First-principles data

HSE06 defect energies in mass action predicts that 4H-SiC:Be ([Be] = 10^18 cm⁻³, growth temperature 1925 °C, anion share 1) has a log10 of the solubility limit in cm⁻³ of 18.06 and a dopant chemical potential relative to saturation of -0.0155 eV.
HSE (33% exact exchange) defect and phase energies in mass action predicts that Mg-doped GaAs (10^18.3 cm⁻³) grown at 800 °C with an anion share of 0.94 has a log10 of the solubility limit in cm⁻³ of 18.55 and a dopant chemical potential relative to saturation of -0.106 eV.
HSE06 defect and phase energies in mass-action equilibrium predicts that GaSe, doped with 10^18.3 cm⁻³ Cd and 10^20.3 cm⁻³ O, grown at 900 °C with anion share 1 has a log10 of the solubility limit in cm⁻³ of 17.40 and a dopant chemical potential relative to saturation of 0.361 eV.
HSE (33% exact exchange) defect and phase energies in mass action gives ZnTe:As,Al ([As] = 10^18.62 cm⁻³, [Al] = 10^18.5 cm⁻³) grown at 1000 °C with anion share 0.66 a log10 of the solubility limit in cm⁻³ of 19.24 and a dopant chemical potential relative to saturation of -0.383 eV.
Our DFT code (r2SCAN) predicts that nitrogen-doped ZnO with a dopant concentration of 10^15.4 cm⁻³, grown at 600 °C with anion share 1 and a hydrogen partial pressure of 10^0 bar (remark: hydrogen from H2 or its compound with the anion, whichever gives it the lower chemical potential; an upper limit) has a log10 of the solubility limit in cm⁻³ of 10.00.
VASP (PBEsol with hybrid band edges) predicts that Li-doped CuBr (10^16 cm⁻³) grown at 100 °C with an anion share of 0.69 (remark: a lower limit) has a log10 of the solubility limit in cm⁻³ of 21.50.
HSE06 defect energies in mass action predicts that 4H-SiC:Ga ([Ga] = 10^17 cm⁻³, growth temperature 1425 °C, anion share 0.8) has a log10 of the solubility limit in cm⁻³ of 17.91 and a dopant chemical potential relative to saturation of -0.551 eV.
Our DFT code (r2SCAN) gives a crystal of CuGaS2 grown at anion share 1, copper share 1 and a temperature of 950 °C, with beryllium doping of 10^20.25 per cm³ a log10 of the solubility limit in cm⁻³ of 21.06 and a dopant chemical potential relative to saturation of -0.258 eV.
VASP (PBEsol with hybrid band edges) predicts that a crystal of CuInSe2 grown at anion share 1, copper share 1 and a temperature of 900 °C, with cadmium doping of 10^20.5 per cm³ (remark: a lower limit) has a log10 of the solubility limit in cm⁻³ of 21.50.
HSE (33% exact exchange) defect and phase energies in mass action predicts that GaAs with a GaP content of 40% and beryllium doping of 10^16.87 cm⁻³, for a growth temperature of 770 °C and an anion share of 0.5 has a log10 of the solubility limit in cm⁻³ of 19.49 and a dopant chemical potential relative to saturation of -1.07 eV.
VASP (PBEsol) predicts that an InAs–GaAs alloy (47% GaAs) with carbon doping of 10^16.1 cm⁻³, grown at 500 °C (anion share 0.5, hydrogen pressure 10^−1 bar) and post-annealed at 400 °C (remark: an upper limit) has a log10 of the solubility limit in cm⁻³ of 10.00.
VASP (PBEsol with hybrid band edges) gives germanium–silicon with 25% silicon content, grown at 900 °C and doped with thallium to 10^19.45 atoms/cm³ a log10 of the solubility limit in cm⁻³ of 16.38.